Simulation summary

formula & case & functional & Ga effective coordination number & mean bond length at Ga sites [Å] & Cr effective coordination number & mean bond length at Cr sites [Å] & N effective coordination number & mean bond length at N sites [Å] \\
\hline
w-GaN:Cr with Cr at 8.33% of cation sites & fully relaxed Ga44Cr4N48 supercell, one special quasi-random structure & r2SCAN+rVV10 & 4.0 & 1.945 & 4.0 & 1.961 & 4.0 & 1.946 \\